Task: estimate the r2SCAN meta-GGA result for an In atom (bonded to 5 O; 3.63 Å from the defect) at interstitial H (charge -1; as H on metal; nearest metals Ga at 1.6 Å, Zn at 2.4 Å, Zn at 2.4 Å, Zn at 2.8 Å and In at 3.0 Å) in InGaZnO₄ in a low-density amorphous state at 5.24 g/cm³ (remark: not checked against measurements; a learned potential made the glass; usually not the lowest form at this charge; without the cell's charged background, about 0.2 eV higher per unit of positive charge; with the core hole its sign may differ).
Answer: In 1s binding energy shift in the initial-state approximation, relative to the In mean in the pristine film -0.51 eV and In 1s binding energy shift without final-state effects, relative to the same atom in the absence of the defect -0.07 eV